With r2SCAN, we obtain for Ba7H12F2 in #174 a magnetic moment of 0.00 μ_B/atom.